Calculated properties

Formula, System, Functional, Remark, Result
reaction Si(CH3)2(OSiH3)(CH2CH3) + H2O → Si(OH)(CH3)2(CH2CH3) + SiH3(OH) in aqueous solution, "undissociated solutes at 1 mol L⁻¹ in pure water, no explicit solvent molecules", ωB97M-V/C-PCM//B3LYP-D4, checked against only a few measurements, ΔG_rxn at 25 °C 9.0 kJ/mol
reaction SiHF3 + S(O)2(OH)(OOH) → H2SO4 + SiF3(OH) in aqueous solution, "undissociated solutes at 1 mol L⁻¹ in pure water, no explicit solvent molecules", ωB97M-V/SMD//B3LYP-D4, checked against only a few measurements, "ΔG_rxn at 25 °C -464.6 kJ/mol; reaction energy (electronic, no ZPE or thermal corrections) -470.1 kJ/mol"
reaction H2O2 + Zn(OH)(TeH)(H2O)2 → H2O + Zn(OH)(OTeH)(H2O)2 in aqueous solution, "undissociated solutes at 1 mol L⁻¹ in pure water, no explicit solvent molecules", ωB97M-V/SMD//B3LYP-D4, checked against only a few measurements, "ΔG_rxn at 25 °C -185.2 kJ/mol; reaction energy (electronic, no ZPE or thermal corrections) -201.5 kJ/mol"
the aqueous reaction HCl + Sn(OH)(CH3)2(OSn(OH)2(CH3)) → SnCl(OH)(CH3)2 + Sn(OH)3(CH3), "undissociated molecules at 1 mol/L in pure water, no explicit solvent", PBE0-D3(BJ)/SMD//B3LYP-D4, checked against only a few measurements, ΔG_rxn at 25 °C -82.0 kJ/mol
reaction H2O2 + Si(OH)3(SiH2PH2) → H2O + Si(OH)3(OSiH2PH2) in aqueous solution, "undissociated solutes at 1 mol L⁻¹ in pure water, no explicit solvent molecules", ωB97M-V/C-PCM//B3LYP-D4, checked against only a few measurements, ΔG_rxn at 25 °C -552.2 kJ/mol
reaction Br2 + Cd(OH)(SeH)(H2O)2 → CdBr(OH)(H2O)2 + SeHBr in aqueous solution, "undissociated solutes at 1 mol L⁻¹ in pure water, no explicit solvent molecules", LC-ωPBE-D3(BJ)/SMD//B3LYP-D4, checked against only a few measurements, ΔG_rxn at 25 °C -113.0 kJ/mol
transformation of Si(OH)(CH3)(OSiH3)2 plus H3PO4 into CH4 plus Si(OH)(OSiH3)2(OP(O)(OH)2) under aqueous conditions, "undissociated solutes at 1 mol L⁻¹ in pure water, no explicit solvent molecules", LC-ωPBE-D3(BJ)/SMD//B3LYP-D4, checked against only a few measurements, ΔG_rxn at 25 °C -91.6 kJ/mol
the aqueous reaction CH3C(O)OOH + Si(OH)3(SiF3) → CH3COOH + Si(OH)3(OSiF3), "undissociated molecules at 1 mol/L in pure water, no explicit solvent", PBE0-D3(BJ)/SMD//B3LYP-D4, checked against only a few measurements, ΔG_rxn at 25 °C -558.8 kJ/mol
"SiF3(OAl(OH)2(H2O)) → SiF3(OP(O)(OH)2) step in water (H3PO4 consumed, Al(OH)3(H2O) produced)", "undissociated solutes at 1 mol L⁻¹ in pure water, no explicit solvent molecules", DLPNO-CCSD(T)/CBS//B3LYP-D4 plus ωB97M-V/SMD solvation, checked against only a few measurements, ΔG_rxn at 25 °C 51.5 kJ/mol
the aqueous reaction HCl + Ti(OH)3(OTiF2(OH)) → TiF2Cl(OH) + Ti(OH)4, "undissociated molecules at 1 mol/L in pure water, no explicit solvent", r2SCAN-D4/SMD//B3LYP-D4, checked against only a few measurements, ΔG_rxn at 25 °C -2.7 kJ/mol
the aqueous reaction H2O2 + Hf(OH)3(OHfF2(OH)) → HfF2(OH)(OOH) + Hf(OH)4, "undissociated molecules at 1 mol/L in pure water, no explicit solvent", ωB97M-V/C-PCM//B3LYP-D4, checked against only a few measurements, ΔG_rxn at 25 °C 1.2 kJ/mol
the aqueous reaction NH2OH + GeH(OH)(GeH3)2 → GeH(OH)(GeH3)(ONH2) + GeH4, "undissociated molecules at 1 mol/L in pure water, no explicit solvent", ωB97M-V/C-PCM//B3LYP-D4, checked against only a few measurements, ΔG_rxn at 25 °C -9.8 kJ/mol
reaction H2O2 + Se(GeH3)(GeH2OH) → H2O + Se(GeH3)(OGeH2OH) in aqueous solution, "undissociated solutes at 1 mol L⁻¹ in pure water, no explicit solvent molecules", DLPNO-CCSD(T)/CBS//B3LYP-D4 plus ωB97M-V/SMD solvation, checked against only a few measurements, ΔG_rxn at 25 °C -194.6 kJ/mol
the aqueous reaction S(O)2(OH)(OOH) + Si(OH)(GeH3)3 → H2SO4 + Si(OH)(GeH3)2(OGeH3), "undissociated molecules at 1 mol/L in pure water, no explicit solvent", DLPNO-CCSD(T)/CBS//B3LYP-D4 plus ωB97M-V/SMD solvation, checked against only a few measurements, ΔG_rxn at 25 °C -471.4 kJ/mol
the aqueous reaction HF + H16GeO2Si9 (SMILES [OH][Ge]1([OH])[SiH]2[SiH2][SiH]3[SiH2][SiH]([SiH2]2)[SiH2][SiH]1[SiH2]3) → H17FGeO2Si9 (SMILES [OH][Ge]([OH])([F])[SiH]1[SiH2][SiH]2[SiH2][SiH2][SiH2][SiH]([SiH2]2)[SiH2]1), "undissociated molecules at 1 mol/L in pure water, no explicit solvent", ωB97M-V/C-PCM//B3LYP-D4, checked against only a few measurements, ΔG_rxn at 25 °C -28.5 kJ/mol
reaction of Si(OH)3(Ge(SiH3)3) with H2O in water to yield Si(OH)4 and GeH(SiH3)3, "undissociated solutes at 1 mol L⁻¹ in pure water, no explicit solvent molecules", PBE0-D3(BJ)/SMD//B3LYP-D4, checked against only a few measurements, ΔG_rxn at 25 °C -83.9 kJ/mol
reaction CH3C(O)OOH + SiH2(OH)(GeH3) → CH3COOH + SiH(OH)2(GeH3) in aqueous solution, "undissociated solutes at 1 mol L⁻¹ in pure water, no explicit solvent molecules", LC-ωPBE-D3(BJ)/SMD//B3LYP-D4, checked against only a few measurements, ΔG_rxn at 25 °C -442.4 kJ/mol
reaction HOCl + SiH(OH)(SiH3)2 → HCl + Si(OH)2(SiH3)2 in aqueous solution, "undissociated solutes at 1 mol L⁻¹ in pure water, no explicit solvent molecules", ωB97M-V/C-PCM//B3LYP-D4, checked against only a few measurements, ΔG_rxn at 25 °C -346.7 kJ/mol
reaction HCl + In(OH)2(NHInCl2(H2O))(H2O) → In(OH)2(NH2)(H2O) + InCl3(H2O) in water, "undissociated solutes at 1 mol L⁻¹ in pure water, no explicit solvent molecules", ωB97M-V/C-PCM//B3LYP-D4, checked against only a few measurements, ΔG_rxn at 25 °C -67.7 kJ/mol
the aqueous reaction HBr + Se(GeH3)(GeH2OH) → SeH(GeH3) + GeH2Br(OH), "undissociated molecules at 1 mol/L in pure water, no explicit solvent", DLPNO-CCSD(T)/CBS//B3LYP-D4 plus ωB97M-V/SMD solvation, checked against only a few measurements, ΔG_rxn at 25 °C -27.3 kJ/mol
reaction of Si(OH)3(OSi(OSiH3)3) with H2O in water to yield Si(OH)4 and Si(OH)(OSiH3)3, "undissociated solutes at 1 mol L⁻¹ in pure water, no explicit solvent molecules", ωB97M-V/SMD//B3LYP-D4, checked against only a few measurements, "ΔG_rxn at 25 °C 4.6 kJ/mol; reaction energy (electronic, no ZPE or thermal corrections) 29.7 kJ/mol"
reaction of Sn(OH)3(OSnF(OH)2) with H2O2 in water to yield SnF(OH)2(OOH) and Sn(OH)4, "undissociated solutes at 1 mol L⁻¹ in pure water, no explicit solvent molecules", ωB97M-V/SMD//B3LYP-D4, checked against only a few measurements, "ΔG_rxn at 25 °C 17.9 kJ/mol; reaction energy (electronic, no ZPE or thermal corrections) 31.6 kJ/mol"
reaction H2O2 + SiF2(OH)(GeH3) → H2O + SiF2(OH)(OGeH3) in aqueous solution, "undissociated solutes at 1 mol L⁻¹ in pure water, no explicit solvent molecules", LC-ωPBE-D3(BJ)/SMD//B3LYP-D4, checked against only a few measurements, ΔG_rxn at 25 °C -465.0 kJ/mol
reaction H3PO4 + Cd(OH)(TeH)(H2O)2 → P(O)(OH)2(OCd(OH)(H2O)2) + TeH2 in aqueous solution, "undissociated solutes at 1 mol L⁻¹ in pure water, no explicit solvent molecules", r2SCAN-D4/SMD//B3LYP-D4, checked against only a few measurements, ΔG_rxn at 25 °C 23.1 kJ/mol
reaction HCl + Sc(OH)2(OScCl2(H2O))(H2O) → ScCl3(H2O) + Sc(OH)3(H2O) in water, "undissociated solutes at 1 mol L⁻¹ in pure water, no explicit solvent molecules", ωB97M-V/C-PCM//B3LYP-D4, checked against only a few measurements, ΔG_rxn at 25 °C 4.1 kJ/mol
reaction HF + SiH3(OH) → SiH2F(OH) + H2 in aqueous solution, "undissociated solutes at 1 mol L⁻¹ in pure water, no explicit solvent molecules", PBE0-D3(BJ)/SMD//B3LYP-D4, checked against only a few measurements; the continuum hydrates HF too weakly, ΔG_rxn at 25 °C -109.0 kJ/mol
aqueous reaction H2O2 + [Si(OH)3(OB(OH)3)]⁻ → Si(OH)3(OOH) + [B(OH)4]⁻, "undissociated solutes at 1 mol L⁻¹ in pure water, no explicit solvent molecules", DLPNO-CCSD(T)/CBS//B3LYP-D4 plus ωB97M-V/SMD solvation, checked against only a few measurements; continuum solvation is poor at so high a charge, ΔG_rxn at 25 °C 33.7 kJ/mol
the aqueous reaction H2O2 + Si(OH)3(OSiF2(OH)) → SiF2(OH)(OOH) + Si(OH)4, "undissociated molecules at 1 mol/L in pure water, no explicit solvent", ωB97M-V/SMD//B3LYP-D4, checked against only a few measurements, "ΔG_rxn at 25 °C 32.6 kJ/mol; reaction energy (electronic, no ZPE or thermal corrections) 40.6 kJ/mol"
reaction NH2OH + GeH2(OH)(GeH3) → GeH2(OH)(ONH2) + GeH4 in aqueous solution, "undissociated solutes at 1 mol L⁻¹ in pure water, no explicit solvent molecules", ωB97M-V/C-PCM//B3LYP-D4, checked against only a few measurements, ΔG_rxn at 25 °C -10.7 kJ/mol
the aqueous reaction HF + Sn(OH)(CH3)2(OSn(OH)2(CH3)) → SnF(OH)(CH3)2 + Sn(OH)3(CH3), "undissociated molecules at 1 mol/L in pure water, no explicit solvent", LC-ωPBE-D3(BJ)/SMD//B3LYP-D4, checked against only a few measurements; the continuum hydrates HF too weakly, ΔG_rxn at 25 °C -50.4 kJ/mol
reaction CH3C(O)OOH + SiH2(OH)2 → CH3COOH + SiH(OH)3 in aqueous solution, "undissociated solutes at 1 mol L⁻¹ in pure water, no explicit solvent molecules", ωB97M-V/C-PCM//B3LYP-D4, checked against only a few measurements, ΔG_rxn at 25 °C -448.0 kJ/mol
the aqueous reaction H2O2 + Si(OH)3(OBF2) → BF2(OOH) + Si(OH)4, "undissociated molecules at 1 mol/L in pure water, no explicit solvent", PBE0-D3(BJ)/SMD//B3LYP-D4, checked against only a few measurements, ΔG_rxn at 25 °C 12.7 kJ/mol